First-principles data

formula & symmetry & system & functional & remark & result \\
\hline
β-Si₃N₄ & - & Nb_Si defect & r2SCAN with HSE06 band edges & such peaks were too low in GaN; this method missed its lab check on levels & peak emission energy E_em for electron capture at charge +1 (if radiative) 2.38 eV \\
trigonal YOF & - & W_Y defect & r2SCAN with HSE06 band edges & such peaks were too low in GaN & emission maximum assuming radiative hole capture by a center of charge +1 2.03 eV \\
tetragonal TiPbO₃ & P4mm & W_Pb defect & r2SCAN with HSE06 band edges & such peaks were too low in GaN & emission maximum assuming radiative hole capture by a center of charge +2 0.90 eV \\
α-quartz SiO₂ & P3₂21 & Hᵢ defect & r2SCAN with HSE06 band edges & such peaks were too low in GaN & emission maximum assuming radiative hole capture by a center of charge -1 2.40 eV \\
triclinic ZrHfO₄ & P1̄ & Cu_Zr defect, an ordered alloy & r2SCAN with HSE06 band edges & such peaks were too low in GaN; this method missed its lab check on levels & peak emission energy E_em for electron capture at charge -1 (if radiative) 2.50 eV \\
baddeleyite (ZrO₂) & - & Sr_Zr defect & r2SCAN with HSE06 band edges + a polaron self-interaction correction & a charge may not be stable; such peaks were too low in GaN & peak emission energy E_em for electron capture at charge -1 (if radiative) 2.63 eV \\
monoclinic HfO₂ & P2₁/c & Crᵢ defect & r2SCAN with HSE06 band edges & a lower state may be missing; an unsure finite-size correction; such peaks were too low in GaN & peak emission energy E_em for electron capture at charge +3 (if radiative) 2.12 eV \\
cubic Y2O3 & Ia-3 & Sb on Y's site, on the 8a site with 6 O neighbours at a mean 2.28 Å & r2SCAN with HSE06 band edges & such peaks were too low in GaN & peak emission energy E_em for electron capture at charge +1 (if radiative) 1.72 eV \\